Calculated properties

When Y3SnC (space group Pm-3m) is calculated with r2SCAN, the fraction of incident solar radiation absorbed by a flat surface is 56 %, the LSPR quality factor −ε′/ε″ (λ = 633 nm) is 0.00, the optical reflectance for 633 nm light is 45 %, the reflectance difference between polarizations at 633 nm is 0 points and the median-to-maximum ratio of the plasma frequencies along the three principal axes is 1.

We ran r²SCAN+rVV10 on tetragonal RbAuTe2 (space group #127) and found that its magnetic moment per atom is 0.00 μB per atom.

We ran r²SCAN+rVV10 on orthorhombic Ca2HgN (space group #63) and found that its ΔHf is -0.86 eV/atom.

When Na4Li3Mo3O12Cl (space group P-43n) is calculated with r2SCAN, the hydrostatic piezoelectric charge coefficient is 0.0 pC/N, the largest shear component of the piezoelectric tensor dij is 2.5 pC/N and the maximum thickness-shear electromechanical coupling coefficient k² is 0.2 %.

We ran r2SCAN on orthorhombic YCrB4 (space group #65) and found that its r.m.s. velocity on the Fermi surface is 2.25 10⁵ m/s.

When triclinic Pd2ICl3 (space group #1) (temperature: 300, bands: hse06, doping: 19) is calculated with r²SCAN's bands fitted to HSE06's (with spin-orbit coupling), the Eg used (HSE06+SOC, < 0 for band overlap) is 1.33 eV.

We ran HSE06 on tetragonal CsB(OH)4 (space group #90) and found that its calculated band gap is 6.76 eV.

We ran r²SCAN+rVV10 on monoclinic LuAgTe2 (space group #10) and found that its calculated band gap is 1.06 eV.